First-principles data

Q: What does r2SCAN with spin-orbit coupling give for In₅AgTe₈ (space group P4̄2m)?
A: The overall share of the conduction edge's spins on one axis in r2SCAN is 50 % and the valley splitting of the valence edge in r2SCAN is 0.000 meV.

Task: estimate the r2SCAN with spin-orbit coupling result for PdScAs (space group F4̄3m).
Answer: overall share of the conduction edge's spins on one axis in r2SCAN 33 % and valley splitting of the valence edge in r2SCAN 0.000 meV